HSE06 on r2SCAN geometries gives an O atom (bonded to 2 In, 1 Ga and 1 Zn; to 2 In and 1 Ga without the defect; 3.02 Å from the defect) at interstitial H (charge -1; as a hydroxyl; nearest metals Zn at 2.4 Å, Ga at 2.5 Å, In at 2.6 Å, In at 2.7 Å and Zn at 3.0 Å) in InGaZnO4 (amorphous, quench rate = 3 K/ps) (remark: such values missed their lab check; a learned potential made the glass; it may ionize in a larger cell; metals trap two of the electrons, and in HSE06 such forms are almost never as stable as charge +1; includes a lasting rearrangement of the glass; the sign means little, as η is near 1) a C_Q (e²qQ/h) of ¹⁷O of -2.33 MHz.